crystal & case & theory & remark & transition level above valence band of amorphous La2O3 (+3/+2) [eV] \\
\hline
O-deficient site (V_O) with 2 H added, close to the a-La$_{2}$O$_{3}$/a-SiO$_{2}$ interface & within non-crystalline La$_{2}$O$_{3}$, 1.8 Å from interface no. 1 & HISS & one site in one model; a metastable level in HSE06; the passivant doesn't stay bonded at the defect; includes a wider rearrangement of the stack; its depth differs with its charge; the same calculation in HSE06 missed its lab check & 2.10 \\